Computed values

formula; symmetry; system; experimental value; functional; remark; result
Sc₃Ag₂Cu; P-3m1; -; -; PBEsol; -; volume 18 Å³/atom
CoMn₂TiO₆; R3; -; -; PBEsol; -; "lattice constant a 4.894 Å; lattice constant c 13.84 Å; density 5.427 g/cm³; mean distance to the nearest neighbour 1.898 Å"
elpasolite Cs₂KGaF₆; -; -; -; DD-r2SCANH; -; calculated band gap 11.9 eV
C₁₀H₆Te₂; P-1; biaxially strained by -3.6% in the (001) plane; -; HSE06+D3; -; calculated smallest direct gap 2.787 eV
CdI2-type ZrTe₂; -; ε_[1-100] = -0.8%, uniaxial; "unstrained ZrTe2 (P-3m1): density = 6.38 g/cm³; unstrained ZrTe2 (octahedral coordination, P-3m1): a = 3.95, c = 6.63 Å"; r2SCAN+D3(BJ); -; "lattice constant a 3.961 Å; lattice constant c 6.718 Å; density 6.273 g/cm³; mean distance to the nearest neighbour 2.896 Å; shortest distance from Zr to its first shell of neighbours 2.896 Å; longest distance from Zr to its first shell of neighbours 2.902 Å"
Li₂BaSiO₄; I-42m; biaxially strained by +1% in the (100) plane; -; TASK; doubtful; hole mass (harmonic mean over directions) 1.287 m_e
Cu₃AgCd₂Si₂Se₄Te₄; C2; -; -; r2SCAN; -; energy of formation -0.3 eV/atom
Y3Ni2Cu3; P-62m; -; -; MACE-MPA-0 (machine-learned potential); -; lowest optical phonon at the zone centre (negative if imaginary) 73.53 cm⁻¹
In₂Ga₃P₄As; R3m; -; -; r2SCANh; -; calculated smallest direct gap 1.173 eV
Au₂InSn₂; P6₃/mmc; -; -; r2SCAN; -; "density 10.38 g/cm³; mean distance to the nearest neighbour 2.837 Å; lattice constant a 4.576 Å; lattice constant c 13.16 Å; mean distance from the Sn site to its 4 nearest neighbours 2.809 Å"
Cs₄RbAgO₂Se; P4/mmm; -; -; HSEsol; -; calculated smallest direct gap 2.263 eV
MnRuRhGe; F-43m; -; -; MACE-MPA-0 (machine-learned potential); without LO-TO splitting; top optical phonon 232 cm-1
BaCaCdAs2; Cmc21; -; -; PET-MAD-S 1.6 (machine-learned potential); -; volume 28 Å³/atom
Cu₂Sc₂Se₂TeS; P1; keeping the Cu₂Al₂Se₂TeS lattice; -; PBEsol; -; calculated smallest direct gap 1.075 eV
TaP; I4₁md; +1.6% [110] uniaxial strain, lateral dimensions fixed; -; r2SCAN; -; "mean distance to the nearest neighbour 2.533 Å; shortest distance from P to its first shell of neighbours 2.533 Å; longest distance from P to its first shell of neighbours 2.568 Å"
Ag₂O; Pnma; -; Ag2O (Pn-3m): refractive index = 2.7; mTASK; -; "reflectance at 589 nm 27.88 %; refractive index at 589 nm 2.735; extinction coefficient at 589 nm 1.104; refractive index at 193 nm 1.470; extinction coefficient at 193 nm 1.248"